Computed values

α-quartz SiO2 [P3221], F on O's site next to Zr on Si's site, in its lowest form at each charge / hybrid DFT (HSE06) (remark: not checked against measurements) / trap level Et − Ev (+/−) 5.20 eV / linear pressure coefficient of ε(+1/-1) − E_VBM 75 meV/GPa / pressure coefficient of the (+1/-1) transition level relative to the conduction band, as depth below the CBM 31 meV/GPa
Si2N2O [Cmc21], Co on Si's site, net spin 5 μB at charge 0 and 4 μB at charge -1 / HISS (remark: this method missed its lab check) / trap level Et − Ev (0/−) 1.46 eV / trap depth Ec − Et (0/−) 5.97 eV
ordered In0.25Al0.75As [P-43m], substitutional Fe on the Al site, an ordered alloy / r2SCAN with HSE06 band edges (remark: less sure for a partly filled d or f shell; this method missed its lab check) / trap level Et − Ev (0/−) 1.06 eV / trap depth Ec − Et (0/−) 1.09 eV
cassiterite (tin dioxide), substitutional Ta on the Sn site complexed with substitutional N on the O site, in its lowest form at each charge / hybrid DFT (HSE06) (remark: the pair may not be bound; its two charges lie on unlike sites or axes; not checked against measurements) / trap level Et − Ev (+/0) 1.54 eV / linear pressure coefficient of ε(+1/0) − E_VBM -7 meV/GPa / pressure coefficient of the (+1/0) transition level relative to the conduction band, as depth below the CBM 62 meV/GPa